Computed values

barium tin titanium oxide Ba2SnTiO6 (#123), -3% biaxial (001) strain at constant perpendicular cell length by HSE06 -> calculated VBM–CBM gap 3.3 eV
SnSi3O8 (C2/m), -3% uniaxial strain along [010], other dimensions held by HSE06@PBE -> calculated VBM–CBM gap 5.9 eV